First-principles data

| Compound | System | Theory | Remark | Result |
|---|---|---|---|---|
| pristine (0001) facet of Ru | ordered monolayer of the phosphonic acid C18H39O3P (R-PO(OH)2 → RPO3H* + ½ H2, R = octadecyl) | r2SCAN+rVV10 on rev-vdW-DF2 geometries | this kind of calculation missed its lab check | SAM packing density with the lowest energy per adsorbate (3.17 vs 3.97 vs 4.54) 4.54 molecules/nm² |
| bare rutile TiO2(110) | ordered monolayer of C6H6O (R-OH → RO* + H*, R = phenyl, H* on a surface anion) | rev-vdW-DF2 | this kind of calculation missed its lab check; sensitive to the slab's thickness; at one density or more, not every molecule is bonded to the surface; at one density or more, protons moved, so the layer isn't quite the equation's product | SAM packing density with the lowest energy per adsorbate (2.61 vs 3.49 vs 5.23) 2.61 molecules/nm² |
| clean α-Al2O3(0001) surface | ordered monolayer of the thiol C12H23F3S (R-SH → RS* + H*, R = 12,12,12-trifluorododecyl, H* on a surface anion) | optB88-vdW on rev-vdW-DF2 geometries | this kind of calculation missed its lab check; at one density or more, protons moved, so the layer isn't quite the equation's product; at one density or more, includes a rearrangement of the surface; at one density or more, a surface atom has sunk, which raises the work function, and another form may be as low | SAM packing density with the lowest energy per adsorbate (2.56 vs 3.41 vs 3.83) 3.83 molecules/nm² |
| uncoated RuAl(110) substrate | ordered monolayer of the carboxylic acid C3H6O2 (R-COOH → RCOO* + ½ H2, R = ethyl) | BEEF-vdW on rev-vdW-DF2 geometries | this kind of calculation missed its lab check; r2SCAN+rVV10's magnetism here may be an artefact | SAM packing density with the lowest energy per adsorbate (3.19 vs 3.99 vs 5.32) 5.32 molecules/nm² |